Computed values

- F⁻-induced Si–Si bond scission in the silicon model cluster SiH2(SiH3)–SiH3 in water, no extra explicit waters, [etchant] = 1 mol/L, by an associative mechanism: B3LYP-D4/C-PCM (remark: this method missed its lab check; rough, as its top isn't a saddle; with so few waters the barrier may be far off) increase in Gibbs energy at 25 °C across the pair of points setting the barrier in ωB97M-V 54.7 kJ/mol
- aqueous cleavage of the Si-O bond of Si(OH)3-OC(O)CH3 (a cluster model of deposited SiO2) by water (helped by H3PO4), 3 additional explicit water molecules, 1 M etchant, associative mechanism: B3LYP-D4/C-PCM (remark: this method missed its lab check) increase in Gibbs energy at 25 °C across the pair of points setting the barrier in ωB97M-V 39.3 kJ/mol